Calculated properties

At the r2SCAN+rVV10 level, a NbN(100) [Fm-3m]/AgSbF6(100) [Ia-3] stack, coincidence cell 2 (remark: this method failed a lab check: work of separation) shows an ideal work of separation (W_sep) of 2.15 J/m².

According to r2SCAN+rVV10 with HSE06 band edges, a Ca(OH)2/MoTeS van der Waals heterostructure has an electron barrier from the bottom layer into the top layer of 3.71 eV.

At the r2SCAN+rVV10 with HSE06 band edges level, IrO2(100) [P42/mnm] on a CdZnTe2(112) [P-4m2] [zincblende (110)] substrate, coincidence cell 3 (remark: this method failed a lab check: a barrier's change between two metals on one substrate) shows a barrier height ΦBn of 1.13 eV and a barrier height ΦBp of 0.401 eV.

At the r2SCAN+rVV10 with HSE06 band edges level, a film of Cd(0001) on Y2SiO5(001) (X2 oxyorthosilicate structure) shows a barrier height ΦBn of 2.90 eV.

At the a dielectric-dependent hybrid + spin-orbit coupling level, BaSnO3/SrHfO3, (001) orientation, at the in-plane lattice constant of SrHfO3 shows a hole barrier from the first layer into the second layer of -0.0703 eV, a theoretical bandgap of the first layer of 3.26 eV and a theoretical bandgap of the second layer of 6.44 eV.

According to r2SCAN+rVV10, an Ir(111) [Fm-3m]/Pt2Ge3(100) [Pnma] stack has an ideal work of separation (W_sep) of 3.42 J/m², a closest atomic contact across the interface of 2.36 Å and a contact potential difference Φ(film) − Φ(substrate) of 0.798 eV.

At the r2SCAN+rVV10 with HSE06 band edges level, PdCoO2(01-15) [R-3m] on a Bi2Se3(0001) [R-3m] substrate (remark: this method failed a lab check: a barrier's change between two metals on one substrate) shows a barrier height ΦBp of 0.676 eV.

At the r2SCAN+rVV10 level, a Sc2Si2O7(110) [C2/m]/AgGaSe2(101) [I-42d] stack shows an ideal work of separation (W_sep) of 0.849 J/m², a closest atomic contact across the interface of 1.91 Å and an interfacial dipole energy of -0.754 eV.